r2SCAN gives P at the Σ5 (210)/[001] symmetric tilt GB in body-centred cubic W (one solute atom per 0.90 nm²) (remark: this method missed its lab check; may depend strongly on the coverage) an impurity segregation energy from substitutional solution in bulk tungsten, energetically most favourable site (negative if bound) of -3.50 eV.